Simulation summary

formula, symmetry, case, theory, remark, result
surface reaction Ti(N(CH3)2)Cl2(ads) → TiCl2(ads) + N(CH3)2(ads) on TiN(100) with mixed N/Ti termination, -, -, harmonic transition-state theory on rev-vdW-DF2, this method missed its lab check on barriers, "log10 of the forward rate constant in s⁻¹ (200 °C) -4.4; log10 of the forward rate constant in s⁻¹ (300 °C) -1.4; log10 of the forward rate constant in s⁻¹ (400 °C) 0.7; log10 of the backward rate constant in s⁻¹ (300 °C, per site at unit coverages) 6.1"
acetic acid adsorbed on bare NiAl(110), -, "coverage 1.08 per nm², intact", r2SCAN+rVV10, "at best metastable, as a reacted form is lower in r2SCAN+rVV10", net Bader charge on the adsorbate -0.17 e; work function change on adsorption -1.25 eV
CH3CC on Ni(111), -, -, rev-vdW-DF2, -, shortest bond from adsorbate C to surface Ni 1.81 Å; longest C-C bond length within the adsorbate 1.50 Å; C-H bond length within the adsorbate 1.10 Å
formation of Cu(P(CH3)3)* and CH3C(O)CHC(CH2)O* from the adsorbed Cu(CH3C(O)CHC(CH2)O)(P(CH3)3) complex on Cu(111), -, -, rev-vdW-DF2, this method puts whole depositions too far uphill, reaction energy (each species adsorbed separately) 0.44 eV
the reaction CHOH* → HCO* + H* on Mo(321), -, -, r2SCAN+rVV10//rev-vdW-DF2, the same calculation in rev-vdW-DF2 missed its lab check, activation barrier from the adsorbed reactant 0.49 eV
O-site F in amorphous In-Ga mixed oxide ([In]:[Ga] = 1:2), -, "at the oxygen position bound to gallium at 1.93, 1.95 and 1.97 Å and to indium at 2.15 Å before defect formation", DD-PBE0, "a learned potential made the glass; not checked against measurements; one site in one model; may include the glass's own relaxation; the ion has left its site, so it's more like an interstitial near a neutral vacancy", transition level below conduction band (+1/-1) -0.16 eV
[CuF(H2O)5]+ (solvent: water), -, "octahedral, S = 1/2", ωB97M-V/SMD//B3LYP-D4 with no outer waters, -, intrinsic atomic orbital charge on Cu 1.48 e; intrinsic atomic orbital charge on the F ligand -0.82 e; mean intrinsic atomic orbital charge per water ligand 0.07 e; intrinsic atomic orbital charge on the most positive H 0.440 e; spin population on Cu 0.80
gaseous Ir(acac)(chd)⁺, -, "doublet, cation of: (acetylacetonato)(1,3-cyclohexadiene)iridium", ωB97X-D3(BJ), -, Ir-O distance (center to ligand) 2.007 Å; shortest Ir-C distance (center to ligand) 2.130 Å; longest Ir-C distance (center to ligand) 2.162 Å; O-Ir-O angle 90 degrees; O-Ir-chd angle 135 degrees
Cu(cyclo[CH2CH2CHCHCH2CHCHCH])(hfac) adsorbed on Al-terminated θ-CuAl2(001), -, hfac: hexafluoroacetylacetonate, rev-vdW-DF2, "a pose with a barely broken bond is lower; some starts fell apart, so it may be short-lived", Cu-O bond length within the adsorbate 2.16 Å; longest C-F bond length within the adsorbate 1.38 Å
orthorhombic Pt2NiGe, Fmmm, r2SCAN-optimized geometry with lattice parameters a < b < c, LAK, -, "product ρλ of resistivity and mean free path (constant mean free path, along a) 46.9 ×10⁻¹⁶ Ω m²; product ρλ of resistivity and mean free path (constant mean free path, along b) 37.8 ×10⁻¹⁶ Ω m²; product ρλ of resistivity and mean free path (constant mean free path, along c) 46.2 ×10⁻¹⁶ Ω m²; product ρλ of resistivity and mean free path (constant mean free path, from the conductivity's mean over directions) 43.2 ×10⁻¹⁶ Ω m²"
"dried amorphous SiO2, with strained, exposed Si and 1.4 free OH per nm²", -, "C atom (in C3H6O; bonded to 3 H and C; 0.2 Å above the adsorbate-free surface's top heavy atom) of reacted acetone (inserted into a surface Si-O bond), coverage 0.69 per nm²", PBEsol ΔSCF on r2SCAN+rVV10 geometries, "not checked against measurements; one small patch, and a learned potential made the glass; the surface is metastable, as it has a lower form; other products may be lower", core-level C 1s binding-energy shift (relative to C bonded to 3 H and C in gaseous acetone) -0.62 eV
isolated neutral Cl–W atom pair, -, "lowest state found, head-on (180° c.m. scattering), c.m. energies", scalar-relativistic CCSD(T), "not checked against measurements; lacks spin-orbit coupling, which matters here", distance of closest approach (at 1 eV) 1.725 Å; distance of closest approach (at 3 eV) 1.663 Å; distance of closest approach (at 10 eV) 1.523 Å; distance of closest approach (at 30 eV) 1.322 Å; distance of closest approach (at 100 eV) 1.061 Å
gaseous WCl5(C2H4), -, name: pentachloro(ethylene)tungsten, binary-encounter-Bethe (BEB) theory on Hartree-Fock orbitals with an ωB97M-V threshold, not checked against measurements; its ionization threshold is unsure; Hartree-Fock's electronic state may differ from DFT's, total electron-impact ionization cross section at 70 eV 23.7 Å²; total electron-impact ionization cross section at 100 eV 23.0 Å²; total electron-impact ionization cross section at 200 eV 18.1 Å²; total electron-impact ionization cross section at 500 eV 10.5 Å²; total electron-impact ionization cross section at 1000 eV 6.34 Å²
"O3 adsorbed on hydroxylated monoclinic HfO2(-111), with 2.3 terminal OH, 2.3 bridging OH and 2.3 H2O per nm²", -, "coverage 0.76 per nm², intact", ωB97M-V//r2SCAN+rVV10, not checked against measurements, adsorption energy (negative if bound) -0.42 eV
scandium impurity at the Σ5 (210)[001] symmetric tilt boundary in fcc rhodium, -, "occupying Rh lattice sites, 1.24 solutes per nm²", r2SCAN + Landauer transport, this method missed its lab check on pure metals' clean boundaries; may not be converged, specific resistance added to the clean boundary's 0.064 fΩ m²; specific resistance 0.373 fΩ m²; mean electron reflection probability 46.8 %; Landauer conductance per area 1.254 ×10¹⁵ S/m²
Pt5InAs, P4/mmm, r2SCAN structure, r2SCAN + Boltzmann transport with a constant mean free path, "this method missed its lab check; a component's sign depends on the scattering that is assumed; the bands' parts of the mean Hall coefficient nearly cancel, so unequal scattering could change even its sign", ordinary weak-field Hall coefficient at 295 K (negative if electron-like) (field along a) -2.30 ×10⁻¹⁰ m³/C; ordinary weak-field Hall coefficient at 295 K (negative if electron-like) (field along c) 15.3 ×10⁻¹⁰ m³/C; ordinary weak-field Hall coefficient at 295 K (negative if electron-like) (averaged over directions) 3.56 ×10⁻¹⁰ m³/C
RuAl(110)/Pca2_1-HfO2(001)/RuAl(110) heterostructure under short-circuit boundary conditions, -, "8 cation planes thick, CsCl-type RuAl strained to fit the film, abrupt single-domain model, polarization counted from cubic fluorite, at the interface that the polarization points away from", r2SCAN+rVV10, not checked against measurements, areal density of contacts from the film's Hf to the electrode's Ru 11.5 per nm²; shortest length of contacts from the film's Hf to the electrode's Ru 2.67 Å; mean length of contacts from the film's Hf to the electrode's Ru 3.24 Å; areal density of contacts from the film's Hf to the electrode's Al 7.6 per nm²; shortest length of contacts from the film's Hf to the electrode's Al 2.89 Å; mean length of contacts from the film's Hf to the electrode's Al 3.17 Å
Ruddlesden-Popper Sr2TiO4 supercell (4 f.u.) in which Zr replaces 1 of the Ti atoms, -, "P4/m space group, no applied stress, a ≤ b in the frame of the ideal RP cell", r2SCAN+rVV10, this method missed its lab check, soft-mode frequency along a 112 cm-1; soft-mode frequency along b 112 cm-1; soft-mode frequency along c 219 cm-1; soft-mode share of the ionic permittivity along a 0.64; soft-mode share of the ionic permittivity along b 0.64; soft-mode share of the ionic permittivity along c 0.25
gas-phase reaction Ti(nBu)(NMe2)3 → Ti(NMe2)3 + nBu, -, -, a collision-limit estimate on ωB97M(2)//PBE0-D3(BJ), not checked against measurements, log10 of an upper bound on the high-pressure rate constant in s⁻¹ (200 °C) -9.0; log10 of an upper bound on the high-pressure rate constant in s⁻¹ (300 °C) -3.9; log10 of an upper bound on the high-pressure rate constant in s⁻¹ (400 °C) -0.3
the gas-phase dissociative electron attachment e⁻ + SnH3(vinyl) → SnH2(vinyl) + H⁻, -, -, r2SCAN-D4//ωB97X-D3(BJ), not checked against measurements, thermochemical threshold energy at 0 K 2.37 eV
"(Mg, Hf)-codoped w-AlN with Mg on 8.33% and Hf on 8.33% of cation sites", -, "(0001) growth plane, +3% biaxial strain, disorder represented by a single quasi-random Al40Mg4Hf4N48 supercell", DFT (PBEsol), not checked against measurements, longitudinal sound speed along c at open circuit 8.18 km/s
trigonal MgAl2Si2, P-3m1, crystal structure from r2SCAN, LAK, -, ballistic conductance per area (across the (0001) plane) 0.0668 ×10¹⁵ S/m²; ballistic conductance per area (across the (10-10) plane) 0.0442 ×10¹⁵ S/m²; ballistic conductance per area (across the (11-20) plane) 0.0438 ×10¹⁵ S/m²; ballistic conductance per area (across the (10-11) plane) 0.0505 ×10¹⁵ S/m²
anatase TiO2, I41/amd, "Mg on Ti's site, charge -1, spin 1/2, about C2v symmetry, nucleus: O with 2 Ti at 2.07 Å and 1 Mg at 2.18 Å, with the most spin", HSE06 hybrid DFT, this charge is never the stable one, net p spin on the atom (in its PAW sphere) 0.707 electrons
"amorphous mixed oxide of indium, gallium and zinc in the atomic proportions 1:4:1", -, "O atom (bonded to 1 In and 2 Ga; 2.94 Å from the defect) at an O vacancy holding one H (charge +1; as H on metal; the missing O was bonded to 3 Ga; nearest metals Ga at 1.8 Å, Ga at 2.0 Å, Ga at 2.1 Å, Ga at 2.8 Å and Ga at 3.4 Å)", HSE06 on r2SCAN geometries, such values missed their lab check; a learned potential made the glass, quadrupole coupling C_Q of ¹⁷O 6.03 MHz